RPBE at r2SCAN's lattice predicts that the fluorine–hydrogen complex (F(O)–Hᵢ) in wurtzite beryllia (charge state -2, Cs symmetry) has an average H–Be bond length (2 bonds of the defect H, 104-site supercell, single k-point) of 1.409 angstrom and a shortest F–Be bond length at the defect (104-site supercell, single k-point) of 1.474 angstrom. HSE06 on r2SCAN geometries gives an In atom (neighbours O at 2.07, 2.10 and 2.14 Å; nearest metal Zn at 3.24 Å; 1.65 Å from the defect) with the most spin in its sphere at an O vacancy with one H 3.3 Å away (charge 0; as H on metal; the missing O was bonded to 1 In, 1 Ga and 1 Zn; the metals nearest to the vacant site are In at 1.7 Å, Zn at 2.1 Å, In at 2.2 Å, Ga at 3.4 Å and In at 3.5 Å) in amorphous mixed oxide of indium, gallium and zinc in the atomic proportions 2:1:2 (remark: a learned potential made the glass; this form is never the stable one in HSE06) a s-like net spin within the atom's PAW radius of 0.152 electrons, a p-electron spin moment of the atom within its PAW sphere of 0.094 electrons and a d-projected spin population within the atomic PAW sphere of 0.004 electrons. optB88-vdW//rev-vdW-DF2 gives the reaction NH* → H* + N* on Al/Ni-terminated NiAl(110) precovered with 7.5 Al(CH3) per nm² (slab cell with a surface area of 0.94 nm²) (remark: the same calculation in rev-vdW-DF2 missed its lab check on clean surfaces' barriers; the barrier may be too high, as the path starts above the reactants' lowest state; the surface itself rearranges; the layer rearranges into a higher form than its reference, and a lower one may exist) a transition-state energy relative to the separately adsorbed products of 2.00 eV and an ETS(covered) − ETS(clean), both relative to the gas phase of 1.64 eV. HSE06-D3(BJ)//r2SCAN+rVV10 gives the reaction Sc(THF)* + THF(g) → Sc(THF)2* at a top Sc atom (originally bonded to 5 F) on five-coordinate site of ScF₃(100) (1.62 nm² slab cell) (remark: not checked against measurements; a state may be metastable; includes a rearrangement of the surface) a ligand uptake energy (negative = exothermic) of 0.23 eV. PBEsol (partly with r2SCAN force constants) + T-matrix and Boltzmann transport predicts that an iron atom occupying a zinc lattice site (Fe(Zn)) in indium gallium zinc oxide (ZnInGaO₄) (space group R3m, #160) (RTA at 300 K, ordered configuration, 1×10²⁰ cm⁻³ defects in the +2 charge state with 4 unpaired electrons each, without scattering by free carriers) (remark: the same calculation in r2SCAN missed its lab check on dopants that give free carriers; the defect's scattering is probably a little low; leaves out scattering by the defect's spin or reorientation; the real, disordered material conducts heat much less well) has a phonon mean free path at 50% cumulative thermal conductivity of 210 nm. r2SCAN-D4/SMD//B3LYP-D4 gives HF/AcOH-induced Si–O scission in Si(OSiH₃)F₂-OSiH₃ (a cluster mimicking SiO₂) in aqueous medium (1 M pre-complexed etchant, +3 explicit H2O, associative route) (remark: this method missed its lab check) a relative free energy of the product complex (PC) at 25 °C, with the sum of the isolated reactants set to zero of 24.0 kJ/mol. DFT-HSE06 predicts that a vanadium atom occupying a hafnium lattice site in zircon-type hafnium orthosilicate (charge -2, spin 3/2, about C2v symmetry, nucleus: Si with 4 O at 1.60 to 1.64 Å, 3.73 Å from the atom with the most spin, mean of 2 alike) (remark: the isotropic part lacks core polarization) has a smallest-magnitude principal value of the ²⁹Si hyperfine tensor of -4.68 MHz, a ²⁹Si principal hyperfine coupling constant (intermediate in magnitude) of -4.88 MHz and a ²⁹Si HF tensor principal value Aii (largest in magnitude) of -6.20 MHz. r2SCAN ΔSCF on r2SCAN+rVV10 geometries gives a Cl atom (in BCl; bonded to B; accepting an H bond from O) of the adsorbed product of the step O-H* + O-BCl2* → (O)2BCl* + HCl (earlier: BCl3 binds at O-H and loses Cl as HCl) on α-cristobalite SiO₂(101) surface with 4.9 single silanol groups per nm² (adsorption density 0.61 nm⁻²) (remark: not checked against measurements; the product may have lower forms) a Cl 2p3/2 binding energy shift relative to Cl bonded to B in gas-phase BCl₃ of -1.02 eV, a ΔBE_initial(Cl 2p3/2) vs. Cl bonded to B in BCl₃(g) of -0.42 eV and a Cl 2p3/2 BE shift due to final-state effects, referenced to Cl bound to B in BCl₃ vapor of -0.60 eV. RPBE on r2SCAN+rVV10 geometries predicts that the Ag(111)/wz-Ga₀.₆₇Sc₀.₃₃N(0001)/Ag(111) heterostructure under short-circuit conditions (single-domain film of 8 cation layers, minority cations ordered in zigzag chains, sharp interfaces, fcc Ag electrodes strained to the film lattice) (remark: not checked against measurements) has an electric field across the film thickness (negative when opposing the polarisation) of -4.1 MV/cm. RPBE gives N diffusion along the Σ11 (113)[1-10] symmetric tilt grain boundary in bcc Mo (remark: the same calculation in r2SCAN missed its lab check) a Q along [11̄0] (formation + migration) of 1.16 eV, a Q along [332̄] (formation + migration) of 2.98 eV, an activation energy difference relative to bulk diffusion, along the easiest direction of 0.47 eV and a Qgb,min − Q_bulk + E_seg of -1.79 eV. rev-vdW-DF2 gives an ordered monolayer of the phosphonic acid C6H7O3P (R-PO(OH)2 → RPO3H* + H*, R = phenyl, H* on a surface anion) on bare rutile GeO₂(110) (4.2 molecules per square nanometre, with 3 in the computational cell) (remark: not checked against measurements; sensitive to the slab's thickness; not every molecule is bonded to the surface; protons moved, so the layer isn't quite the equation's product) a ΔE_rxn per molecule (vs uncoated surface + gas, negative if favourable) of -2.63 eV and a grafting energy per unit area from the vapour onto the ungrafted surface (negative = favourable) of -11.1 eV/nm². PBEsol on r2SCAN+rVV10 geometries gives a shorted capacitor of polar (Pca21) Hf0.5Zr0.5O2 (001) between W(110) electrodes (8 cation planes thick, ordered alloy, bcc W strained to fit the film, abrupt single-domain model, polarization counted from cubic fluorite, with 1/2 F added for each outermost cation at its top interface, polarized toward the top interface) (remark: not checked against measurements) a shift in the top-electrode electron injection barrier, referenced to the stoichiometric interface of 0.13 eV. PBEsol on HSE06 geometries predicts that Al on C's site next to B on C's site in C (space group Fd-3m) (charge -1, spin 1/2, about C3v symmetry, nucleus: C with 4 C at 1.52 to 1.54 Å, 3.68 Å from the atom with the most spin, mean of 3 alike) has an A_iso(¹³C) of 13.4 MHz, a ¹³C anisotropic hyperfine parameter b (A∥ = a + 2b) of 1.78 MHz and a spin density integrated over the atom's Voronoi cell of 0.014 electrons. HSE06 (relaxed in HSE06) predicts that hydrogen interstitial defect in amorphous In-Ga-Zn oxide of metal composition In:Ga:Zn = 1:1:4 (EF at CBM, ½H₂ as reference state, 156-atom structure no. 1) (remark: a learned potential made the glass; the activation energy is too high, to judge by measurements) has an E_f + Em (lowest formation energy, long-range migration barrier), q = +1 of 0.26 eV. DFT-HSE06 gives N replacing one Si atom near the interface of the Si₂N₂O/Si(001) stack after H addition (at a depth of 3.9 Å in the Si from interface 1) (remark: one site in one model; an unsure charge correction; not checked against measurements) a passivation energy E_pass vs. molecular H₂ (EF = Ev + Eg/2 of Si, exothermic if negative) of -2.01 eV. r2SCAN+rVV10 gives a potassium atom occupying a molybdenum lattice site (K(Mo)) in 2H-molybdenum diselenide (space group P6₃/mmc, #194) a nearest-neighbor K-Se distance (charge state +1) of 2.75 angstrom, a magnitude of the K displacement from its lattice site for defect charge +1 of 0.65 angstrom, a nearest-neighbor K-Se distance (charge state 0) of 2.74 angstrom, a magnitude of the K displacement from its lattice site for defect charge 0 of 0.49 angstrom, a nearest-neighbor K-Se distance (charge state -2) of 2.78 angstrom and a magnitude of the K displacement from its lattice site for defect charge -2 of 0.04 angstrom. RPBE on rescaled PBEsol geometries predicts that an open-type step running in the [112̄] direction on the (111) facet with nitrogen termination of titanium mononitride (TiN) (space group Fm3̄m, #225) ((7 11 9) vicinal, unreconstructed one-layer step, 13.4 Å wide terraces, next-to-lowest PBEsol energy edge termination at midpoint chemical potentials, least-coordinated N having 2 neighbours, no excess of either element) (remark: the same calculation in r2SCAN+rVV10 missed its lab check; a single point with large forces left, so relaxing it would change the energy; may include a rearrangement that the flat terrace's cell can't make; the unreconstructed terrace may be unstable against steps) has a ledge formation energy per edge repeat unit of 782 meV and a step line energy of 149.2 meV/Å. a mean-field microkinetic model on RPBE//rev-vdW-DF2 (worse than guessing on published processes) gives thermal ALD of Pt on Pt(111) from Pt(CH2CHCH2)2, then N2H4 (doses: 10 Pa for 2 s then 100 Pa for 10 s, with 5 s purges) (remark: this model missed its lab check; the precursor already loosens a ligand as it lands; the model has no sink for the precursor's carbon, so any that stays limits growth; no growth of Pt, with solid C favoured; that may be false, as this functional puts deposition too far uphill) a net growth per cycle (GPC) of Pt at 100 °C of 0.00 atoms/nm². r2SCAN on HSE06 geometries predicts that Bi on In's site in bixbyite In2O3 (space group Ia-3) (charge +1, spin 1/2, on the In site with 6 O at a mean 2.19 Å, about C2 symmetry, nucleus: O with 1 Bi at 2.17 Å and 3 In at 2.21 to 2.26 Å, 2.17 Å from the atom with the most spin, mean of 2 alike) has a ¹⁷O quadrupole coupling constant of -2.80 MHz and a spin density integrated over the atom's Voronoi cell of 0.130 electrons. HSE06 on r2SCAN geometries predicts that an O atom (bonded to 1 In and 3 Zn; 3.48 Å from the defect) at an O vacancy (charge +2; the missing O was bonded to 2 In and 2 Zn; nearest metals In at 2.4 Å, In at 2.7 Å, Zn at 2.7 Å, Zn at 2.7 Å and Zn at 2.7 Å) in indium zinc oxide (amorphous, 1 In per 1 Zn) (remark: such values missed their lab check; a learned potential made the glass; the sign means little, as η is near 1) has a ¹⁷O quadrupole coupling constant (C_Q) of 3.46 MHz. DFT-PBEsol gives a random distribution of Co on the Cu sublattice of copper (Cu) (space group Fm3̄m, #225) (defect-to-lattice-site ratio 12.0:100, initial spin moments aligned parallel) (remark: from only two cells) a theoretical density of 9.36 g cm⁻³ and a volumetric strain with respect to the ideal crystal with an equal number of sites (error bar of at least 0.5 percentage points) of -0.8 %. DFT-HSE06 gives an oxygen atom occupying a fluorine lattice site (O(F)) in rhombohedral aluminium fluoride (Δμi = 0 for all elements, relative to the elemental phases) (remark: not checked against measurements) a formation energy E_f of the defect with charge +2 for a Fermi level at the top of the valence band of 1.75 eV. LAK on r2SCAN geometries gives an O atom (bonded to 4 In; to 3 In without the defect; 2.71 Å from the defect) at an O vacancy holding one H (charge +1; as H on metal; the missing O was bonded to 4 In; nearest metals In at 2.0 Å, In at 2.4 Å, In at 2.4 Å, In at 2.9 Å and In at 3.4 Å) in indium zinc oxide (amorphous, 5 In per 1 Zn) (remark: such values missed their lab check; a learned potential made the glass) a ¹⁷O quadrupole coupling constant (C_Q) of 2.43 MHz. HISS gives interstitial carbon (Cᵢ) in monoclinic zirconium dioxide (spin state with total moment 0 μB for defect charge 0 and 1 μB for defect charge -1, metastable form of the defect at charge 0) (remark: one charge is never the lowest (negative U); a lower electronic state was found; such barriers missed their lab check, and real ones can be far lower) an Eb,n (classical, CC diagram, q = 0 before capture) of 0.03 eV and a Marcus barrier for electron capture in charge state 0 of 0.01 eV.